HCHO* → CH₂* + O* on Cp-precovered Mo(110) (2.3 Cp/nm²), A = 1.75 nm²; optB88-vdW//rev-vdW-DF2 (remark: the same calculation in rev-vdW-DF2 missed its lab check on clean surfaces' barriers; any barrier to entering the layer is left out); ETS relative to the gas-phase reactant: -1.89 eV
reaction Ru(CH3)Cp(CO)2* → Ru(CH3)Cp(CO)* + CO* on Ru(0001) precovered with 6.3 CH3 per nm², A = 1.59 nm²; r²SCAN+rVV10//rev-vdW-DF2 (remark: the same calculation in rev-vdW-DF2 missed its lab check on clean surfaces' barriers; the layer rearranges into a higher form than its reference, and a lower one may exist; the search may have missed a lower arrangement of the layer; any barrier to entering the layer is left out); ETS relative to the gas-phase reactant: -1.29 eV
decomposition of *Ir(CH₂CHCH₂)(CO)₃ to *Ir(CH₂CHCH₂)(CO)₂ and *CO on NH-modified Ir(211) (NH coverage 7.7 nm⁻²), A = 1.82 nm²; rev-vdW-DF2 (remark: this method missed its lab check on clean surfaces' barriers); ETS relative to the gas-phase reactant: -3.07 eV
reaction Al(N(CH₃)₂)2(Cp)* → Al(N(CH₃)₂)2* + (Cp)* on Al-terminated NiAl(100); RPBE//rev-vdW-DF2; ETS relative to the gas-phase reactant: -1.27 eV
H₂O₂(a) → OOH(a) + H(a) on Rh(111) precovered with 1.3 hexafluoroacetylacetonato ligands/nm², 1.57 nm² cell, hfac: hexafluoroacetylacetonate; rev-vdW-DF2 (remark: this method missed its lab check on clean surfaces' barriers; any barrier to entering the layer is left out; only an estimate, as no saddle converged; a reactant or product has no intact minimum); ETS relative to the gas-phase reactant: -0.17 eV